First-principles data

CdSeTe3Zn3 (Amm2) by Stillinger-Weber (force field) -> bulk modulus 55 GPa
LaCdSi (P63/mmc) by PET-OMat-S (machine-learned potential) -> bulk modulus 61 GPa
AlNbO6Pb2 (I4/m) by HSE06 hybrid DFT -> bulk modulus 189 GPa
Li3PSe4 (I-42m) by optPBE-vdW -> bulk modulus 28 GPa
AlGa2O6Sc (R-3) by DFT (PBEsol) -> bulk modulus 181 GPa
NiPd3Co4 (C222) by PET-OMat-S (machine-learned potential) -> bulk modulus 148 GPa
Ag2BaHfS2Se2 (C2) by r2SCAN meta-GGA -> bulk modulus 34 GPa
IrKS2 (R3m) by PET-OMAD-S (machine-learned potential) -> bulk modulus 74 GPa